Computed values

crystal & space group & functional & result \\
\hline
CaRu2 & Fd-3m, cubic & DFT-r2SCAN & formation energy 0.10 eV/atom \\
KSrF3 & R3c & DD-r2SCANH with spin-orbit coupling & computed band gap 12.09 eV \\